Computed values

## CsLaO2 (P6_3/mmc, No. 194)
MACE-MPA-0 (machine-learned potential) results
volume: 21.7 Å³/atom

## half-Heusler NbRuSb, (001) plane strained biaxially by -3.6%, remaining dimensions unchanged
GLLB-SC results
calculated smallest direct gap: 1.679 eV

## ordered AlP0.2Sb0.8 (Imm2, No. 44)
PBEsol results
remark: doubtful
mean electronic relative permittivity: 11.45
mean lattice thermal conductivity at 300 K: 20.29 W/(m K)
mean lattice thermal conductivity at 300 K with a single isotope of each element: 20.55 W/(m K)
long-wavelength refractive index (mean over directions): 3.384

## Ba2Zn2GePb (Amm2, No. 38)
HISS results
volume: 30.4 Å³/atom

## YHfZn2 (P4/mmm, No. 123)
PBEsol results
density of states within about 0.2 eV of the Fermi level: 0.772 states/eV per atom
mean Fermi velocity: 2.386 10⁵ m/s
shear modulus (Hill average): 41.79 GPa
Young's modulus (Hill average): 108.9 GPa
elastic constant C11: 117.8 GPa
elastic constant C12: 79.08 GPa

## HfWGe2Si2 (P4mm, No. 99)
PBEsol results
remark: without LO-TO splitting
highest zone-center phonon: 358 cm-1

## Sr2OI2 (Ibam, No. 72), (100) plane strained biaxially by +2%, remaining dimensions unchanged
r2SCAN results
static dielectric constant: 12.0

## hexagonal chromium disilicide, uniaxially strained by +4.5% along [11-20]
MACE-MPA-0 (machine-learned potential) results
energy relative to the unstrained cell: 21.95 meV/atom
uniaxial stress, positive in tension: 12.77 GPa

## Cu2ZnSnS2TeSe (Cm, No. 8)
MACE-MPA-0 (machine-learned potential) results
bulk modulus: 54 GPa

## Ti4Pt4Pb3Si (Amm2)
PET-OMAD-S (machine-learned potential) results
volume: 19.4 Å³/atom

## BaFe2O6 (P-31m, No. 162)
HSE06 results
remark: not the ground state
bulk modulus: 105 GPa

## Bi3SbSe2Te4 (R3m, No. 160), uniaxially strained by -0.75% along [1-100]
r2SCAN+D3(BJ) results
lattice constant a: 4.262 Å
lattice constant c: 61.02 Å
density: 7.319 g/cm³
mean distance to the nearest neighbour: 2.993 Å
shortest distance from Bi to its first shell of neighbours: 2.877 Å
longest distance from Bi to its first shell of neighbours: 3.263 Å